{"formula": "ordered In₀.₅Ga₀.₅S", "sg": "No. 8", "xc": "PET-OMAD-S+D3(BJ) (machine-learned potential)", "remark": "doubtful: it relaxed to a cell whose proportions differ from the given one's by over 8%; without LO-TO splitting", "ω_max(Γ) [cm^-1]": 332}
{"formula": "Hf₂VMoGa₂", "sg": "No. 115", "xc": "DFT-HSE06", "ΔHf [eV per atom]": -0.4}